First-principles data

second intermediate in the aqueous cleavage of the Si-Si bond of Si(SiH3)(OH)F-SiH3 (a cluster model of silicon) by F⁻, 3 further explicit waters, etchant at 1 mol/L, associative path; at this point: with the bond broken and a new group on the center / B3LYP-D4/C-PCM / Si–Si distance to the leaving group: 4.364 Å
two-step (AB) thermal ALD of Co on single-crystal Co(0001), A = Co2(CO)8, B = HCHO, doses: 10 Pa for 2 s then 100 Pa for 10 s, with 5 s purges / a mean-field microkinetic model on rev-vdW-DF2 (worse than guessing on published processes) (remark: this model missed its lab check; may miss an oxide, with no Hubbard U; the model has no sink for the precursor's carbon, so any that stays limits growth; saturation is unsure, as dense layers rebuild the surface; unlimited, CVD-like growth from an endless supply of gas, with solid C favoured) / net growth per cycle (GPC) of Co at 100 °C: 27 atoms/nm²